First-principles data

clean Cu(111) surface, reaction C6H5S* + H2O → PhSH + OH* at a full inhibitor layer of benzenethiol (bound by PhSH → C6H5S* + ½ H2; 5.4 per nm²), 1.48 nm² supercell by rev-vdW-DF2//r2SCAN+rVV10 (remark: r2SCAN+rVV10 missed its lab check on layers' densities and losses; includes a rearrangement of the surface) → activation barrier from the adsorbed state 0.62 eV
bare cubic TaN(100), distorted, reaction Ta(NMe2)5 → Ta(NMe2)4* + NMe2* (Ta(NMe2)5 = pentakis(dimethylamido)tantalum), 1.54 nm² supercell by rev-vdW-DF2//r2SCAN+rVV10 (remark: r2SCAN+rVV10 missed its lab check on barriers; a higher saddle may lie on the way; a structure isn't fully relaxed; its electronic state is in doubt; the adsorbed molecule has a nearly broken bond; the ideal slab's distortion is peculiar to this cell; the saddle covers only part of the step; the saddle may be that of another motion) → activation barrier from the adsorbed state 0.13 eV
methylated amorphous SiO2 (a model of SiOCH), with 2.8 Si-CH3 and 1.4 OH per nm², carrying the product of O-H* + Mo(PhEt)2 → O-Mo(PhEt)(PhEt·H)*, reaction Mo(PhEt)(PhEt·H)* + H2 → Mo(PhEt·H)(H2)* + PhEt (with the co-reactant's H-H bond parted), 1.45 nm² cell by r2SCAN+rVV10 (remark: not checked against measurements; a lower path may exist; an approximate top, which may be no true saddle; its electronic state is in doubt; one patch of a glass that a learned potential made; the precursor's own reaction is doubtful; the slab may have a lower form) → activation barrier from the adsorbed state 1.11 eV, transition-state energy referenced to the reactants at infinite separation 1.04 eV
clean Pt(111) surface, reaction Ru(acac)3 → Ru(acac)2* + acac* (Ru(acac)3 = tris(acetylacetonato)ruthenium), 1.67 nm² supercell by optB88-vdW//r2SCAN+rVV10 (remark: r2SCAN+rVV10 missed its lab check on barriers; a higher saddle may lie on the way; its electronic state is in doubt; the adsorbed molecule has a nearly broken bond; the saddle may be that of another motion) → activation barrier from the adsorbed state 0.94 eV